{"compound": "P6_3/mmc Ti(0001)/P-3m1 Ba5Ta4O15(0001) interface", "method": "r2SCAN+rVV10", "shortest nearest-neighbor distance across the interface [Å]": 1.96, "interfacial dipole [eV]": 2.88}
{"compound": "Fm-3m Rb2S(110) on P-43m Cu3TaS4(110), fit 2", "method": "r2SCAN+rVV10 with HSE06 band edges", "VBO (Rb2S relative to Cu3TaS4) [eV]": 0.362, "CBO (Rb2S relative to Cu3TaS4) [eV]": 0.475}
{"compound": "bilayer with MoTe2 on top of TiNBr", "method": "r2SCAN+rVV10 with HSE06 band edges", "remark": "unreliable, as it has next to no gap; this method failed a lab check: barrier for holes", "VBO (TiNBr relative to MoTe2) [eV]": -0.849}
{"compound": "Fm-3m TiN(100) on Fm-3m NaCl(100)", "method": "r2SCAN+rVV10 with HSE06 band edges", "remark": "this method failed a lab check: a barrier's change between two metals on one substrate", "n-type SBH [eV]": 1.78, "p-type SBH [eV]": 4.91}